H1 Hg2 Mg3 Pt2 Rh2 [I4/mmm]
functional: PBEsol
total magnetic moment per atom: 0.00 Bohr magnetons per atom

Ca7La16BeSn8O48 [R3]
functional: HSE06
total magnetic moment per atom: 0.00 Bohr magnetons per atom

LiScSe2 [R-3m]
functional: r2SCAN
total magnetic moment per atom: 0.00 Bohr magnetons per atom

Be1 O4 Rb2 Si1 [F-43m]
functional: r2SCAN
total magnetic moment per atom: 0.00 Bohr magnetons per atom

RbGaGe4Se10 [P-1]
functional: r2SCAN+rVV10
total magnetic moment per atom: 0.00 Bohr magnetons per atom

Cd2 Mg1 Se5 Zn2 [I-4m2]
functional: r2SCAN+rVV10
total magnetic moment per atom: 0.00 Bohr magnetons per atom

As6 Se17 Ta49 [Pmm2]
functional: r2SCAN+rVV10
total magnetic moment per atom: 0.00 Bohr magnetons per atom

inverse spinel magnesium orthotitanate [Imma]
functional: PBEsol
total magnetic moment per atom: 0.00 Bohr magnetons per atom

As1 Mo1 Ta2 [P4/nmm]
functional: r2SCAN+rVV10
total magnetic moment per atom: 0.00 Bohr magnetons per atom

Ge [P43212]
functional: HSE06
total magnetic moment per atom: 0.00 Bohr magnetons per atom

Ag7 Al7 Te32 Tl2 Zn16 [Cm]
functional: HSEsol
total magnetic moment per atom: 0.00 Bohr magnetons per atom

Al7 B1 O28 Ti1 V7 [P1]
functional: HSE06
remark: the magnetic order is undecided
total magnetic moment per atom: 0.16 Bohr magnetons per atom